Simulation summary

K_C in 4H-SiC (space group P6_3mc) (4H phase, 1×10²⁰ defects/cm³ on C h sites, +1 charge state, spin moment 2 μ_B each, excluding scattering by free carriers, isotropic average) was studied in HSE06 (partly with r2SCAN force constants) + T-matrix and Boltzmann transport (remark: the same calculation in r2SCAN missed its lab check on dopants that give free carriers; the defect's scattering is probably a little low; leaves out scattering by the defect's spin or reorientation; from a small supercell, whose images affect the defect strongly), where its κ_L (300 K, boundary MFP 20 nm) equals 24.3 W m⁻¹ K⁻¹, its κ_L (300 K, boundary MFP 100 nm) equals 50.7 W m⁻¹ K⁻¹ and its κ_L (300 K, boundary MFP 1000 nm) equals 85.7 W m⁻¹ K⁻¹.